Calculated properties

We ran r²SCAN on r²SCAN+rVV10 geometries on a surface Ru atom (bonded to H and 9 Ru, and to B of the adsorbate; 1.2 Å below the adsorbate-free surface's top heavy atom) beside intact adsorbed B2H6 on Ru(0001) with a quarter monolayer of atomic oxygen adsorbed at hcp hollows in a (2×2) arrangement (coverage 0.99 per nm²) (remark: at best metastable, as a reacted form is lower) and found that its Bader effective charge of ruthenium in the ground state is 0.01 e and its Q<sub>Bader</sub> of Ru (final state, incl. core-hole charge) is -0.27 e.

When an interstitial Ru solute atom in organically modified silicate glass (SiCOH) with two methyl groups to every three Si (charge 0, mean over cells) is calculated with DFT-r2SCAN (remark: the glass is a bond-switching model), the Q<sub>Bader</sub>(Ru) at the initial minimum of the migration path is 0.23 e, the total magnetization at the starting point of the migration path is 0 Bohr magnetons, the d<sub>NN</sub>(Ru) in the initial state of migration is 1.54 Å and the deformation energy of the glass, initial site of the hop is 7.72 eV.

We ran r²SCAN on r²SCAN+rVV10 geometries on a surface Ru atom (bonded to 6 Al and 4 Ru, and to 3 C and Ru of the adsorbate; 0.4 Å above the adsorbate-free surface's top heavy atom) beside intact adsorbed Ru(EtCp)2 on clean RuAl(110) (coverage 1.00 per nm²) (remark: partly dissociated, with a bond stretched by over 18%; at best metastable, as a reacted form is lower) and found that its Bader effective charge of ruthenium in the ground state is -1.00 e and its Q<sub>Bader</sub> of Ru (final state, incl. core-hole charge) is -0.99 e.

We ran r²SCAN on r²SCAN+rVV10 geometries on a Ru atom (bonded to 4 O) of intact adsorbed RuO4 on 0.25 ML O(fcc)/Ir(111)-(2×2) (coverage 0.98 per nm²) (remark: a bond of the surface opens) and found that its Bader effective charge of ruthenium in the ground state is 1.85 e, its Q<sub>Bader</sub> of Ru (final state, incl. core-hole charge) is 1.37 e and its Bader electrons gained by the adsorbate upon core-hole creation (overestimates the charge transfer) is 1.14.

When Ru on Cu's site in amorphous Cu50Ta50 (mean over sites) is calculated with DFT-r2SCAN (remark: a learned potential made the glass), the Bader effective charge of Ru, positive for electron loss is -1.06 e, the Bader volume of Ru is 17.0 Å³, the magnetic moment per Ru atom is 0.0 Bohr magnetons and the distance from Ru to its nearest neighbor is 2.52 Å.

When a Ru atom (bonded to 4 O) of intact adsorbed RuO4 on Mo(110) (clean surface) (coverage 0.89 per nm²) is calculated with r²SCAN on r²SCAN+rVV10 geometries (remark: partly dissociated, with a bond stretched by over 18%; at best metastable, as a reacted form is lower), the Bader effective charge of ruthenium in the ground state is 1.38 e, the Q<sub>Bader</sub> of Ru (final state, incl. core-hole charge) is 1.01 e and the Bader electrons gained by the adsorbate upon core-hole creation (overestimates the charge transfer) is 1.10.

When substitutional Ru on the N site in N<sub>3</sub>Nb<sub>4</sub> (No. 139) (the lowest of the inequivalent sites) is calculated with DFT-r2SCAN, the QTAIM atomic charge q(Ru) is -1.56 e, the μ(Ru) is 0.0 Bohr magnetons, the relaxation volume ΔV<sub>rel</sub> is 16.4 Å³ and the minimum Ru-Nb distance is 2.39 Å.

When vacancy-mediated Ru diffusion in CNb (No. 225) (on C's site, paired with a vacancy of C) is calculated with DFT-r2SCAN, the Bader charge on Ru at the saddle point is -0.95 e, the Ru magnetic moment at the saddle point is 0.0 Bohr magnetons, the defect relaxation volume in the saddle-point configuration is 16.8 Å³, the shortest Ru-C interatomic distance at the saddle point is 2.05 Å and the shortest Ru-Nb interatomic distance at the saddle point is 2.40 Å.

We ran DFT-r2SCAN on Ru interstitial in a-Ru<sub>80</sub>P<sub>20</sub> (relaxed from the largest voids, mean over sites) (remark: a learned potential made the glass) and found that its Bader partial charge of ruthenium at the transition state of the lowest-activation-energy hop is 0.05 e, its Bader volume of Ru at the saddle point of the lowest-barrier hop is 14.0 Å³, its μ(Ru) at the saddle point, lowest-barrier hop is 0.0 Bohr magnetons and its Ru nearest-neighbor distance in the transition state of the easiest hop is 2.29 Å.

We ran r²SCAN+rVV10 on Ru single atom on free-standing 1L h-BN with a four-atom vacancy cluster (one N plus three neighbours) terminated by 6 H, one per rim atom (where it lands) and found that its Bader effective charge of Ru, positive for electron loss is 0.21 e, its Hirshfeld spin moment of Ru is 1.85 Bohr magnetons, its M<sub>tot</sub> is 2 Bohr magnetons, its shortest Ru-B distance is 2.23 Å and its shortest Ru-N distance is 2.34 Å.

When one ruthenium atom on an unsupported 1T-phase HfSe<sub>2</sub> monolayer with one selenium vacancy on the upper side (where it lands from above) is calculated with r²SCAN+rVV10, the Bader effective charge of Ru, positive for electron loss is -0.54 e, the Hirshfeld spin moment of Ru is 1.60 Bohr magnetons, the M<sub>tot</sub> is 2 Bohr magnetons, the shortest Ru-Hf distance is 2.56 Å and the shortest Ru-Se distance is 2.73 Å.

We ran DFT-r2SCAN on an extra Ru atom in hydrogenated amorphous silicon nitride (SiN:H) with 20% H (charge 0, mean over cells) (remark: the glass is a bond-switching model) and found that its Q<sub>Bader</sub>(Ru) at the initial minimum of the migration path is -0.16 e, its total magnetization at the starting point of the migration path is 0 Bohr magnetons, its d<sub>NN</sub>(Ru) in the initial state of migration is 1.61 Å and its deformation energy of the glass, initial site of the hop is 5.12 eV.